With GGA-PBEsol, we obtain for tetragonal LaScOs (P4/nmm, #129) a density of states within about 0.2 eV of the Fermi level of 0.770 states/eV per atom, a Drude plasma energy (mean over directions) of 3.162 eV, a Drude plasma energy (along c) of 3.597 eV and a resistivity times mean free path, ρλ (along c) of 16.59 10⁻¹⁶ Ω m².